According to LAK, the (111) cuprite-type disilver oxide surface (d_slab = 8.3 Å) (remark: doubtful: it includes the strain energy of another functional's geometry) has a surface formation energy of 0.64 J/m2.
According to DFT-PBEsol, the (001) β-iron monoboride surface (d_slab = 4.0 Å) (remark: doubtful: it includes the strain energy of another functional's geometry) has a surface formation energy of 3.57 J/m2.
According to MACE-MPA-0 (machine-learned potential), the (010) orthorhombic Al₂GaSb₃ surface in Imm2 (d_slab = 19.6 Å) has a surface formation energy of 0.53 J/m2.
According to BKS (force field), the (001) alpha-cristobalite silicon(IV) oxide surface in P4₃2₁2 (d_slab = 5.2 Å) has a surface formation energy of 3.13 J/m2. In the lab, SiO2 (amorphous) shows a mean surface energy of 0.259 J/m² (296 K, surface in air, HF solution calorimetry).
At the PET-MAD-S 1.6 (machine-learned potential) level, the (001) MnP-type platinum monosilicide surface (d_slab = 14.8 Å) shows a surface formation energy of 1.59 J/m2.
At the DFT-PBE level, the (100) orthorhombic VTaO₅ surface in Pmn2₁ (d_slab = 3.8 Å) shows a surface formation energy of 0.45 J/m2.
At the DFT-PBEsol level, the (100) orthorhombic RuSc₃C₄ surface in Immm (d_slab = 4.9 Å) shows a surface formation energy of 2.40 J/m2.
At the SevenNet-0+D3(BJ) (machine-learned potential) level, the (10-10) surface of wurtzite CdTe in P63mc (8.1 Å film) shows a surface formation energy of 0.31 J/m2.
According to MACE-MPA-0 (machine-learned potential), the (100) scrutinyite-type tin(IV) oxide surface (d_slab = 4.7 Å) has a surface formation energy of 1.43 J/m2.
At the MACE-MPA-0 (machine-learned potential) level, the (112̄0) trigonal BiInZnNi surface in P3m1 (d_slab = 4.3 Å) shows a surface formation energy of 0.56 J/m2.
According to DFT-PBEsol, the (0001) rhombohedral GaInO₃ surface in R3̄ (d_slab = 9.5 Å) (remark: doubtful: it includes the strain energy of another functional's geometry) has a surface formation energy of 1.19 J/m2.
According to MACE-MPA-0 (machine-learned potential), the (100) tetragonal HfSiO surface in P4/nmm (d_slab = 4.9 Å) has a surface formation energy of 1.27 J/m2.